Calculated properties

Compound & Space group & Case & Method & Remark & Result \\
\hline
Y2CuAgSe4 & Pm, no. 6 & - & r²SCAN & - & average electron effective mass 0.57 m₀ \\
Fr3IrF6 & Fm-3m, no. 225 & neutral native iridium interstitial (Ir_i), 30-atom supercell & r2SCAN+D3(BJ) & doubtful: differences from other cells or methods may come from unequal k-meshes, smearings or other settings & largest local spin magnetic moment μ_spin 0.703 μ_B \\